interstitial carbon at the coincidence interface joining Si-terminated CoSi2(111) and Ta-terminated WC-type TaN(0001), one solute per 0.86 nm² of interface, lattice-matched at 7:12 surface cells with a 10.9° twist, mismatch strain of -2.2% and -2.2% taken up by TaN
functional: r²SCAN
remark: not checked against measurements; an idealized interface, with no sites tried inside the TaN; it's nearly two separate defects in one place
segregation energy from its most stable form, which pushes one Co off its site into an interstice, in bulk CoSi2 (negative if bound) (most stable site): -1.80 eV

Si vacancy near the Si3N4/Si(111) interface, depth 3.7 Å in Si (interface 1), site coordinated by 4 Si
functional: TASK
remark: one site in one model; the defect moves or rebonds away from this site; the same calculation in HSE06 missed its lab check
Fermi energy relative to the Si VBM at which charge states 0 and -1 are equally stable: 0.76 eV

bare p(2×2)-reconstructed Si(100) with tilted dimers, reaction Zr(NEtMe)4 → Zr(NEtMe)3* + NEtMe* (dissociative adsorption), computational cell spanning 1.18 nm^2
functional: r2SCAN+rVV10
remark: crowded by its periodic images; the saddle covers only a later part of the step; so low a frequency is only rough
transition-state ν_imag (lower bound): 49 1/cm

4H-SiC in P63mc, Cd on Si's site, 4H polytype, charge 0, spin 1, on the hexagonal site of Si, about Cs symmetry, nucleus: Si with 4 C at 1.84 to 1.89 Å, 1.84 Å from the atom with the most spin, mean of 2 alike
functional: DD-PBE0 on HSE06 geometries
remark: the isotropic part lacks core polarization
²⁹Si isotropic hf coupling (A_xx + A_yy + A_zz)/3: 8.98 MHz
²⁹Si dipolar hyperfine coupling T (A∥ = a_iso + 2T): -0.23 MHz

gas-phase dissociative ionization e⁻ + SbCl2(NHtBu) → SbCl(NHtBu)⁺ + Cl + 2 e⁻
functional: ωB97M-V//ωB97X-D3(BJ)
remark: not checked against measurements
thermochemical reaction threshold ΔE(0 K): 10.30 eV

solid PdCl2 in Pnnm, etch reaction PdCl2(s) + 2 CH3OH(g) → Pd(OCH3)2(g) + 2 HCl(g)
functional: rev-vdW-DF2//r2SCAN+rVV10
remark: only r2SCAN+rVV10 has a lab check's verdict
overall ΔE per removed atom: 3.80 eV

adsorbed atomic Ta on Al-terminated Al3Ta(110) precovered with 8.6 × 10¹⁴ C atoms/cm², periodic surface cell of 1.4 square nanometres
functional: rev-vdW-DF2
remark: the surface itself rearranges; an adsorbed atom has sunk below the surface; the layer has a lower arrangement that the search missed; may include a further rebuilding of the surface
shortest Ta-Al distance (adsorbate Ta, surface Al): 2.75 Å
shortest Ta(adsorbate)–Ta(surface) bond length: 2.75 Å

m-HfO2, C_{O}–Ca_{Hf} complex, charge -1, spin 1/2, on the O site with 3 Hf at a mean 2.08 Å, about C1 symmetry, nucleus: O with 1 C at 1.47 Å and 3 Hf at 2.19 to 2.23 Å, 1.47 Å from the atom with the most spin
functional: HSE
l = 1 component of the spin population in the atom's PAW sphere: 0.041 electrons

gaseous Mo(NtBu)(NH2), name: amido(tert-butylimido)molybdenum
functional: G0W0@ωB97X-D3(BJ)//ωB97X-D3(BJ)
remark: not checked against measurements
E_B of occupied level 13 (numbered from the HOMO, degenerate levels grouped): 13.1 eV
E_B of occupied level 14 (numbered from the HOMO, degenerate levels grouped): 13.3 eV
E_B of occupied level 15 (numbered from the HOMO, degenerate levels grouped): 13.8 eV
E_B of occupied level 16 (numbered from the HOMO, degenerate levels grouped): 15.1 eV
E_B of occupied level 17 (numbered from the HOMO, degenerate levels grouped): 15.3 eV
E_B of occupied level 18 (numbered from the HOMO, degenerate levels grouped): 15.4 eV

gas-phase dissociative electron attachment e⁻ + Hf(GeH3)(NMe2)3 → Hf(NMe2)3 + GeH3⁻
functional: r2SCAN-D4//ωB97X-D3(BJ)
remark: not checked against measurements
thermochemical reaction threshold ΔE(0 K): 1.46 eV

the reaction CHNH* → CNH* + H* on Al/Ru-terminated RuAl(110)
functional: harmonic transition-state theory on RPBE//rev-vdW-DF2
log10 of the forward rate constant in s⁻¹ at 200 °C: 9.1
log10 of the forward rate constant in s⁻¹ at 300 °C: 10.1
log10 of the forward rate constant in s⁻¹ at 400 °C: 10.8
log10 of the backward rate constant in site⁻¹ s⁻¹ at 300 °C and unit coverages: 6.9

RhCl3 adsorbed on the Rh-precovered (15.8 nm⁻²), Al/Rh-terminated (110) surface of RhAl, periodic surface cell of 1.01 square nanometres
functional: rev-vdW-DF2
remark: the surface itself rearranges; it may split as it lands
shortest Rh(adsorbate)–Rh(surface) bond length: 2.50 Å
shortest Cl-Rh distance (adsorbate Cl, surface Rh): 2.34 Å
longest Rh-Cl bond length in the adsorbate: 2.49 Å